Computed values

Within MACE-MPA-0 (machine-learned potential), the (110) facet of CoNiIn2 [P4/mmm, tetragonal] (6.5 Å thick) is found to have a surface energy γ of 1.0 J m-2.